Calculated properties

- SrCaSe4 [Cmmm]: HSE06 DOS within ~0.4 eV of E<sub>F</sub> 0.272 states/eV per atom
- tetragonal CuSrSeF [P4/nmm, tetragonal], +1.5% isotropic strain within the (001) plane: LDA average electron effective mass 0.22 m₀
- Zn2LaSi2 [P4/mmm]: PET-OMAD-S (machine-learned potential) lowest optical-branch frequency at the BZ center (negative for an imaginary mode) 53.09 cm^-1
- tetragonal palladium tantalum oxide (PdTa<sub>2</sub>O<sub>6</sub>) [P4<sub>2</sub>/mnm, tetragonal]: PBEsol+DMFT largest screened d-shell local moment in the paramagnetic phase 1.607 Bohr magnetons, highest instantaneous on-site magnetic moment of the d electrons 1.719 Bohr magnetons